DFT results

Compound	Symmetry	Theory	Result
ordered Hf₁.₅ZrTi₀.₅Sn	Fmmm	r2SCAN+SOC	formation energy -0.30 eV per atom
Bi₃O₄Br	P4/mmm	PBEsol+D3	hole mass (harmonic mean over directions) 2.401 m_e; shear modulus (Hill average) 36.04 GPa; Young's modulus (Hill average) 92.95 GPa; elastic constant C11 147.0 GPa; elastic constant C12 86.11 GPa